{"formula": "Y4SeS2", "sg": "R-3m", "case": "face: (1 0 7)", "xc": "r2SCAN", "surface energy of the lowest termination of (107) [J/m²]": 0.72, "work function of the lowest termination of (107) [eV]": 2.75}